{"compound": "interstitial H at the Σ5 (310)[001] symmetric tilt grain boundary in θ-CuAl2", "system": "1.1 solute atoms per nm²", "method": "DFT (PBEsol)", "remark": "not checked against measurements; may include another fault beside the boundary; the solute's site lies off the boundary plane", "segregation energy from the same sort of site in bulk CuAl2 (negative if bound) (most stable site) [eV]": 0.00}